Simulation summary

HfNa2Cs2Te4 [C222, No. 21] by GGA-PBEsol (remark: without LO-TO splitting) -> maximum zone-center phonon frequency (no LO-TO splitting) 217 1/cm
MnAlSn [Pnma] by PET-OMat-S (machine-learned potential) (remark: without LO-TO splitting) -> maximum zone-center phonon frequency (no LO-TO splitting) 349 1/cm
HgCd4S3Te2 [R3m, No. 160], +2.25% shear strain between [11-20] and [1-100] by r²SCAN -> minimum optical phonon frequency ω_min at the Γ point (imaginary modes negative) 19.67 1/cm
FeCaF6 [R-3, No. 148] by r²SCAN -> minimum optical phonon frequency ω_min at the Γ point (imaginary modes negative) -703.5 1/cm